Computed values

Calculations on hexagonal AlN (P63mc) with Tl substituting for 2.78% of the Al atoms (1.3×10²¹ cm⁻³) (neutral dopants in a periodic supercell, undoped r2SCAN lattice parameters, without SOC) with LAK on r2SCAN geometries (remark: not checked against measurements) yield a calculated average energy of the Tl s in-gap band measured from the valence-band maximum of 4.70 eV, a calculated low-energy edge of the Tl s gap level, E − EV of 4.41 eV, a calculated Tl s in-gap band maximum above the valence-band maximum of 4.82 eV, an electron filling of the in-gap Tl s impurity band of 0.0 % and a projected weight on Tl of the Tl s-orbital gap state of 40 %.